crystal, system, theory, remark, result
"Mg/Sb co-substituted rutile TiO2 (1 Mg and 2 Sb per 16 f.u., each replacing one Ti)", "lowest arrangement found, stress-free, space group Cm, the ideal rutile cell's axes a ≤ b", PBEsol on r²SCAN+rVV10 geometries, this method missed its lab check; the rutile cell can't hold a distortion that may lower it; its symmetry isn't settled, optical permittivity along a 6.47; optical permittivity along b 6.47; optical permittivity along c 7.71
CuInP2S6-type monolayer of AgAlP2Se6, "relaxed from a polar start, dipole pointing up", DFT-PBEsol, not checked against measurements; it has no polar well, valence band maximum relative to the vacuum above -5.416 eV; conduction band minimum relative to the vacuum above -3.935 eV
oxygen vacancy near the Al2SiO5/GaN(0001) interface, "5.0 Å into the amorphous Al2SiO5 from interface 1, the Ga face, (0001), of GaN against Al2SiO5, at a site bonded to 2 Al + 1 Si", DFT-r2SCAN, one site in one model; one charge is only metastable; not converged with the cell's size; a lower structure may be missing; the same calculation in HSE06 missed its lab check, transition level above valence band of GaN (+2/+1) 2.69 eV
cyclo[CH(SiH2)CHCHCHCH]* → cyclo[CH(SiH)CHCHCHCH]* + H* on the Mo/Si-terminated tetragonal MoSi2(110) surface, -, harmonic transition-state theory on rev-vdW-DF2, this method missed its lab check on barriers, "log10 of the forward rate constant in s⁻¹ (200 °C) 11.1; log10 of the forward rate constant in s⁻¹ (300 °C) 11.5; log10 of the forward rate constant in s⁻¹ (400 °C) 11.8; log10 of the backward rate constant in s⁻¹ (300 °C, per site at unit coverages) 11.6"